| compound | functional | result |
|---|---|---|
| Ru (10-14) grain boundary (structure 2) | LDA (CP2K, unrelaxed, minimal basis) | specific resistance 0.3879 fΩ m² |
| +3%-strained Pt(1 ML)/Ag(111) surface with adsorbed oxygen | r²SCAN (our DFT code) | ΔE_ads(O, θ = 1/4 ML) -2.11 eV; O adsorption energy (θ = 1/4 → 1/2 ML) -1.33 eV; E_ads(O) from 1/2 to 1 ML 0.483 eV; adsorbate-induced work function change at 1/4 ML -0.08 eV |
| Al impurity occupying Si site 5 in layer 1 of an amorphous Ti0.50Si0.50 contact to Si (1 Ti and 4 Si neighbors, wide sample 6) | a tunnelling model on r²SCAN (VASP, relaxed) | base-10 logarithm of the contact resistivity in Ω·cm² -9.00 |
| Σ3(111) GB in Ir with C segregated to the large-volume substitutional site | r²SCAN (VASP, on a learned potential's structure, coarse mesh) | E_seg per defect -0.699 eV; grain boundary energy per unit area -1.59 J/m^2 |
| Σ3(112) grain boundary in Ir with S at interstitial site 1 | r2SCAN | E_seg per defect -0.952 eV; grain boundary energy per unit area 0.105 J/m^2; volume expansion per unit boundary area 0.875 Å; specific resistance 0.8458 fΩ m² |
| lead atom moving along the Si⁰–Si³⁺–O pathway in model A of the interface between (001) silicon and SiO2 (entry 1, with Si–Si distance 2.39 Å and Si–O–Si angle 118°) | PET-MAD (a learned potential) | E_f (relative to the atom in c-Si) 3.32 eV; total-energy change for the migration step -0.583 eV |
| Σ3 twist (110) grain boundary in W with F in hole 1 and Si for its roomy atom | PET-MAD (a learned potential) | E_seg per defect -1.33 eV; volume expansion per unit boundary area 1.14 Å |
| a-Ti0.33Si0.67/Si contact sample #2 with Si-site Sb in the film (site #1, neighbors 2 × Ti, 3 × Si) | r²SCAN (VASP, relaxed, spin orbit: False) | segregation energy relative to the bulk -1.18 eV; shift in the Schottky barrier for electrons -0.148 eV; V_doped − V_undoped 14.4 Å^3 |
| a Σ5(210) grain boundary in Cu with C in hole 3 and S for its roomy atom | LDA (SIESTA, on a learned potential's structure, single-ζ) | specific resistance 1.848 fΩ m² |
| Σ11(113) boundary of molybdenum with C solute in interstice 2 | PET-MAD (a learned potential) | E_seg per defect -1.81 eV; grain boundary energy per unit area 0.888 J/m^2; volume expansion per unit boundary area 0.315 Å |
| O2 on a one-atom-thick Ru overlayer on Re(0001) (strained by +3%, O adatoms at 3/4 ML) | PET-MAD (a learned potential) | E_act (O2 diss.) 0.00 eV; dissociative adsorption energy of O2 -5.01 eV |
| O* on strained Au(111) (ε = +2%) | the mean of r²SCAN and BEEF-vdW | ΔE_ads(O, θ = 1/4 ML) -0.222 eV; adsorbate-induced work function change at 1/4 ML 0.65 eV; energy cost of switching the first and second atomic layers with O on the surface 0.00 eV atom⁻¹ |
| +2%-strained Pt(1 ML)/Au(111) surface with adsorbed oxygen | PET-MAD (a learned potential) | ΔE_ads(O, θ = 1/4 ML) -2.92 eV; O adsorption energy (θ = 1/4 → 1/2 ML) -2.04 eV; E_ads(O) from 1/2 to 1 ML -0.808 eV; surface-normal vibrational wavenumber of O at 1/4 ML 325 cm⁻¹ |
| As for Si in plane 5 (site 1, with 4 Si as neighbours) at a contact of amorphous Ti0.50Si0.50 on Si, sample 11 | HSE06 + SOC | segregation energy relative to the bulk -0.312 eV; shift in the Schottky barrier for electrons -0.656 eV |
| Cu Σ3(110) twist GB with a V_Cu vacancy (loose site) | r²SCAN (our DFT code, on a learned potential's structure, coarse mesh) | E_seg per defect -0.151 eV; grain boundary energy per unit area 1.48 J/m^2 |
| Σ = 3 (112) boundary in molybdenum with the atom at its spacious site removed | PET-MAD (a learned potential) | E_seg per defect -2.65 eV; volume expansion per unit boundary area 0.0189 Å |
| (10-11) ruthenium grain boundary doped with C interstitially in void 2 and substitutionally on the loosely packed Ru site | PET-MAD (a learned potential) | E_seg per defect -0.156 eV; grain boundary energy per unit area 0.0200 J/m^2; volume expansion per unit boundary area 1.30 Å |
| Σ5(310) Mo GB co-doped with C (interstitial position 1 and compact substitutional position) and S (interstitial position 2) | PET-MAD (a learned potential) | E_seg per defect -1.38 eV; volume expansion per unit boundary area 1.63 Å |
| Si diffusion via Si⁰-Ge-O (Ge on the Si³⁺ site) in SiO2/Si(001) interface model A (entry 5, d(Si-Si) = 2.33 Å, ∠Si-O-Si = 131°) | HSE06 | E_f (relative to the atom in c-Si) 3.66 eV; total-energy change for the migration step -0.0635 eV; migration energy barrier 1.09 eV |
| Σ19(331) grain boundary in Cu with substitutional S at the tight site | LDA (Quantum ESPRESSO, on a learned potential's structure, mesh ang: 32) | E_seg per defect -0.511 eV; grain boundary energy per unit area 0.415 J/m^2 |
| Si hopping along Si²⁺-S(for O)-Si⁴⁺ at a Si(001)/SiO2 interface, model A (across 19: Si-O-Si 144°) | PET-MAD (a learned potential) | E_f (relative to the atom in c-Si) 3.54 eV; total-energy change for the migration step 0.519 eV |
| Σ5(310) W grain boundary with B at interstitial sites 1 and 3 | PET-MAD (a learned potential) | E_seg per defect -2.47 eV; volume expansion per unit boundary area 0.776 Å |
| As for Si in plane 2 (site 1, with 4 Si as neighbours) at a contact of amorphous Pt0.50Si0.50 on Si, sample 2 | r²SCAN (VASP, relaxed, spin orbit: False) | segregation energy relative to the bulk -0.896 eV; shift in the Schottky barrier for electrons -0.348 eV; V_doped − V_undoped 4.07 Å^3 |
| Ge hopping along S(for O)-Sn(for Si⁴⁺)-O at a rough Si(001)/SiO2 interface (around 13: Si-O-Si 132° and 121°) | PET-MAD (a learned potential) | E_f (relative to the atom in c-Si) 1.67 eV; total-energy change for the migration step 0.577 eV |
| S_Si at the a-Ti0.50Si0.50/Si contact (sample 1, plane 1, site 1, neighbours: 2 Ti, 4 Si) | r²SCAN (VASP, relaxed) | segregation energy relative to the bulk -1.98 eV; shift in the Schottky barrier for electrons -0.0675 eV; V_doped − V_undoped 8.98 Å^3 |
| oxygen adlayer on a Ni(111) slab at +7% strain with the second metal layer replaced by Cu | BEEF-vdW (Quantum ESPRESSO) | ΔE_ads(O, θ = 1/4 ML) -2.75 eV; surface-normal vibrational wavenumber of O at 1/4 ML 399 cm⁻¹ |
| Σ9(221) grain boundary in Cu with substitutional P at the tight site | PET-MAD (a learned potential) | E_seg per defect 0.185 eV; volume expansion per unit boundary area 0.862 Å |
| Cu Σ9(221) grain boundary with C at interstitial site 3 (2× supercell) | r2SCAN | E_seg per defect -0.652 eV; grain boundary energy per unit area 0.594 J/m^2; volume expansion per unit boundary area 0.334 Å; specific resistance 0.3724 fΩ m² |
| +1.5%-strained Al(1 ML)/Re(0001) surface with adsorbed oxygen | PET-MAD (a learned potential) | ΔE_ads(O, θ = 1/4 ML) -5.53 eV; O adsorption energy (θ = 1/4 → 1/2 ML) -5.25 eV; E_ads(O) from 1/2 to 1 ML -6.20 eV; surface-normal vibrational wavenumber of O at 1/4 ML 359 cm⁻¹ |
| Ru (11-23) GB with interstitial S (site 2) and a host vacancy (tight site) | PET-MAD (a learned potential) | E_seg per defect -1.21 eV; grain boundary energy per unit area 1.53 J/m^2; volume expansion per unit boundary area 0.811 Å |
| Si hopping along O-Sn(for Si⁴⁺)-O at a rough Si(001)/SiO2 interface (around 13: Si-O-Si 132° and 121°) at +6.0% strain | HSE06 | E_f (relative to the atom in c-Si) 0.887 eV; total-energy change for the migration step 0.155 eV |
| S impurity occupying Si site 1 in atomic plane 1 of an amorphous Ti0.50(Si,Ge)0.50 contact to Si0.5Ge0.5 (sample 10, neighbouring atoms: 2 Ti, 2 Ge and 1 Si) | a tunnelling model on r²SCAN (VASP, relaxed, force limit: 0.01) | base-10 logarithm of the contact resistivity in Ω·cm² -9.20 |